DFT results

Calculations on cubic gallium antimonide (GaSb) (F-43m) (in biaxial tension in (111), equal strains in the plane, free along its normal) with PBEsol yield a mean in-plane true stress (at 24% biaxial strain) of 8.99 GPa and a mean in-plane true stress (at 26% biaxial strain) of 8.71 GPa.